Computed values

According to MS2, the (100) surface of BiVO4 (C2) (12.6 Å film) has a calculated direct band gap of 3.063 eV.